Computed values

A loss peak (mostly the O-H stretch of OH bonded to Sn; the lower in wavenumber of 2 such) in the infrared difference spectrum (after less before, reacting groups only, field normal to the surface, 20 cm-1 line width) of the step Sn-O-H* + HfCl4 → Sn-O-HfCl3* + HCl (earlier: SnCl4 binds at O-H and loses Cl as HCl, then H2O replaces the grafted group's Cl with OH, releasing HCl (three times)) on α-cristobalite SiO2(101) with 4.9 single silanols per nm² (1.6 nm² cell) was studied in r2SCAN+rVV10 (remark: not checked against measurements; the product may have lower forms), where its magnitude of the negative IR difference peak per cell, as the intensity of one line of equal height equals 26 km/mol.